- Cd2ZnS3 (space group No. 8): HSE06+SOC calculated width of the largest electronic gap close to EF 2.460 eV, calculated E_LUMO − E_HOMO 2.460 eV